Calculated properties

the surface reaction MoOCl4* + SiH3* ⟶ MoOCl3* + SiH3Cl* on the Si-terminated Mo5Si3(110) slab was studied in rev-vdW-DF2 (remark: this method puts whole depositions too far uphill; a bond is so stretched that an adsorbate may be little more than its pieces), where its ΔE of reaction with adsorbates at infinite separation equals -0.33 eV.

Within optB88-vdW//rev-vdW-DF2, the dissociation of Ru(CH3C(CH2)C(CH2)CH2)* into Ru* and CH3C(CH2)C(CH2)CH2* on Al-terminated RuAl(100) (remark: this method puts whole depositions too far uphill) is found to have a ΔE of reaction with adsorbates at infinite separation of 0.48 eV.

The reaction [C4H10O3P]* + Mo(CO)6 → [C4H10O3P]Mo(CO)5* + CO at a full inhibitor layer of butylphosphonic acid (bound by BuPO3H2 + OH* → PC4H10O3* + H2O; 3.4 per nm²), less one molecule per cell, on amorphous SiO2 with 4.1 OH per nm² (1.45 nm² cell) was studied in ωB97M-V//r²SCAN+rVV10 (remark: not checked against measurements; one patch of a glass that a learned potential made; the separated products may be too high; the slab has a lower form), where its ΔE, separated reactants → separated products equals -0.03 eV.

Within RPBE//rev-vdW-DF2, the elementary step *SiCl2N(C(CH3)(NCH(CH3)2))(CH(CH3)2) → *SiCl2 + *iPr-amd on the Si termination of NiSi2(111) (iPr-amd: N,N'-diisopropylacetamidinate) (remark: not checked against measurements) is found to have a ΔE of reaction with adsorbates at infinite separation of -0.33 eV.

the reaction NH* + O* → OH* + N* on N-terminated ε-TaN(10-11) was studied in r²SCAN+rVV10//rev-vdW-DF2 (remark: not checked against measurements), where its ΔE of reaction with adsorbates at infinite separation equals 1.11 eV.

SiHCl3(a) → SiHCl2(a) + Cl(a) on CoSi2(110)-Co/Si was studied in optB88-vdW//rev-vdW-DF2 (remark: not checked against measurements), where its ΔE of reaction with adsorbates at infinite separation equals -0.76 eV.

Within optB88-vdW//rev-vdW-DF2, the reaction Al(C2H5)(MeCp)* → Al(C2H5)* + (MeCp)* on Al/Sc-terminated Al3Sc(111) (remark: this method puts whole depositions too far uphill) is found to have a ΔE of reaction with adsorbates at infinite separation of -0.77 eV.

Within r²SCAN+rVV10, the reaction SiH2Cl* → SiHCl* + H* (decomposition of an adsorbed fragment; the group's H moves to a surface Si atom that is bonded to its site, and its Si atom bonds to a surface Si atom that is bonded to its site) at neighbouring atoms of two dimers in one row (Si-SiH2Cl and Si-Cl) on otherwise unpassivated Si(001)-(2×1) (2.36 nm² slab cell) (remark: not checked against measurements; a bare dimer is flat rather than buckled in some state; a structure isn't fully relaxed; its electronic state is in doubt) is found to have a ΔEr (product at best site found) of -1.03 eV.

WO3(a) → WO2(a) + O(a) on the W(110) facet was studied in optB88-vdW//rev-vdW-DF2 (remark: this method puts whole depositions too far uphill), where its ΔE of reaction with adsorbates at infinite separation equals -1.03 eV.

Within optB88-vdW//rev-vdW-DF2, the surface reaction HCOOH(ads) + F(ads) → HCOO(ads) + HF(ads) on Ir(111) (remark: not checked against measurements) is found to have a ΔE of reaction with adsorbates at infinite separation of -0.52 eV.

the conversion of cyclo[CH(SiCl3)CHCHCHCH]* to cyclo[CH(SiCl2)CHCHCHCH]* + Cl* over PtSi(011) (Si-terminated, axes chosen so that b < a < c) was studied in r²SCAN+rVV10//rev-vdW-DF2 (remark: not checked against measurements), where its ΔE of reaction with adsorbates at infinite separation equals -1.11 eV.

The reaction Si2H5* + H* → SiH2* + SiH4(g) (elimination from an adsorbed fragment; the group's SiH3 leaves with the other site's H) at neighbouring atoms of two dimers in one row (Ge-Si2H5 and Ge-H) on otherwise H-terminated Si(001)-(2×1) (2.36 nm² slab cell) was studied in HSE06-D3(BJ)//r²SCAN+rVV10 (remark: not checked against measurements), where its ΔE_rxn (separated products) equals 1.15 eV, its surface reaction energy excluding product desorption equals 0.82 eV and its desorption energy E_des (gaseous product) equals 0.33 eV.